Simulation summary

Lu on Hf's site next to Ta on Hf's site in monoclinic HfO2 (P21/c) (charge -1, spin 1/2, about C1 symmetry) was studied in HSE06, where its summed spin population Σρ(Hf) equals 0.07 electrons, its summed spin population Σρ(Lu) equals 0.00 electrons, its summed spin population Σρ(O) equals 0.25 electrons and its summed spin population Σρ(Ta) equals 0.68 electrons.